DFT results

1. ordered In0.5Ga0.5ScO3 (space group R3): MACE-MPA-0 (machine-learned potential) C44 66.60 GPa, highest Γ-point phonon frequency of the simulation cell 612.5 cm^-1, Hill-averaged Poisson ratio 0.309, longitudinal wave velocity of the polycrystalline aggregate 7.006 km s⁻¹, transverse sound velocity vt of the polycrystalline aggregate 3.684 km s⁻¹, elastic Debye temperature θD 539.1 K
2. ordered In0.5Ga0.5N (space group R-3m), (11-20) surface plane, 7.8 Å thick film: PBEsol WF 4.51 eV